DFT results

Within PBE0-D3(BJ)/SMD//B3LYP-D4, the aqueous reaction in which the HO₂⁻ anion oxidizes the germanium–silicon bond of the SiGe model cluster GeH(SiH₃)₂-SiH₃ (3 extra explicit H2O, [etchant] = 1 M, multistep oxidation pathway) (remark: this method missed its lab check; the change with temperature is unreliable; ωB97M-V's barriers for Ge and SiGe are far above those from measured etch rates) is found to have a log10 of the per-bond transition state theory rate in s⁻¹ at 80 °C in 1 M etchant of 4.6.

wurtzite AlN with 8.33% Sr and 8.33% Ge on the cation sublattice (fully relaxed Al₄₀Sr₄Ge₄N₄₈ supercell, one special quasi-random structure) was studied in hybrid DFT (HSE06) (remark: this method missed its lab check), where its theoretical band gap E_g (counting any defect levels) equals 3.61 eV.